Computed values

In2Cu7FeMg2 [Cmm2, orthorhombic], closely spaced impurity pair; N12 (remark: doubtful: it includes the strain energy of another functional's geometry); interaction energy of the pair (negative for attraction): -0.310 eV
Yb9Si13Ge2 [Cm, monoclinic], intermediate defect pair; r²SCAN-L (remark: doubtful: it includes the strain energy of another functional's geometry); interaction energy of the pair (negative for attraction): 0.065 eV
LiW15 [R-3m], close pair; r²SCAN+SOC (remark: doubtful: it includes the strain energy of another functional's geometry); interaction energy of the pair (negative for attraction): 0.098 eV
SnBGe10 [P1], far pair; PET-OMAD-S (machine-learned potential); interaction energy of the pair (negative for attraction): 0.129 eV
Ru4SeCl9Br2 [Cm, monoclinic], closely spaced impurity pair; rev-vdW-DF2 (remark: doubtful: it includes the strain energy of another functional's geometry); interaction energy of the pair (negative for attraction): 0.080 eV
Mo2V9ZrSi4 [P1, triclinic], closely spaced impurity pair; DFT-PBEsol (remark: doubtful: the cells may differ in a second way, such as a distortion that only some of them made, so their differences needn't come from the stated change); interaction energy of the pair (negative for attraction): -0.510 eV
W2Zr13Hf3P18 [C2, monoclinic], dopants far apart; DFT-PBEsol (remark: doubtful: the cell, or its vacuum, may be too small for this result); interaction energy of the pair (negative for attraction): 0.205 eV
Nb2Pt2S7Br [Cm], close pair; r²SCAN+D3(BJ); interaction energy of the pair (negative for attraction): 0.975 eV
Mo8SrC9 [R3m, rhombohedral], dopants far apart; DFT-r2SCAN (remark: doubtful: the cell, or its vacuum, may be too small for this result); interaction energy of the pair (negative for attraction): -0.779 eV
Al12Ga9In3Ge2As22 [Cm, monoclinic], dopants far apart; r²SCAN+D3(BJ)-ATM (remark: doubtful: the reference from which the result counts may be unsound); interaction energy of the pair (negative for attraction): -0.617 eV
In4AuPd7 [Cm, monoclinic], dopants far apart; DFT-PBEsol (remark: doubtful: the reference from which the result counts may be unsound); interaction energy of the pair (negative for attraction): 0.098 eV
Ge3Bi12Si2Te19 [P31m, trigonal], dopants far apart; rVV10 (remark: doubtful: the reference from which the result counts may be unsound); interaction energy of the pair (negative for attraction): -0.363 eV